Computed values

With PBEsol+D3(BJ)+SOC, we obtain for rhombohedral Al3InP2Sb2 (R3m) a mean electron mass of 0.14 electron masses. Calculations on Sr2Ag8ZnHg (P-6m2) with PBEsol yield a density of states within about 0.4 eV of the Fermi level of 0.377 states/eV per atom, a shear modulus (Hill average) of 28.30 GPa, a Young's modulus (Hill average) of 75.40 GPa, an elastic constant C11 of 106.9 GPa, an elastic constant C12 of 48.54 GPa and an elastic constant C13 of 59.72 GPa. Calculations on MgCdTe2 (P-4m2) (+2.4% biaxial strain in the (001) plane) with PBEsol on HSE06 bands+SOC (remark: doubtful) yield an electron mobility at 300 K (mean over directions) of 530.2 cm²/(V s), an electron mobility at 300 K (in the strained plane, on average) of 543.4 cm²/(V s), an electron mobility at 300 K (normal to the strained plane) of 503.8 cm²/(V s), a hole mobility at 300 K (mean over directions) of 56.18 cm²/(V s), a hole mobility at 300 K (in the strained plane, on average) of 48.70 cm²/(V s) and a hole mobility at 300 K (normal to the strained plane) of 71.13 cm²/(V s). With WC, we obtain for MgNb2Rh3 (P4/mmm) (remark: doubtful: the average over energy may be far from the value at the Fermi level itself, and can even change the other way) a density of states within about 0.2 eV of the Fermi level of 0.883 states/eV per atom.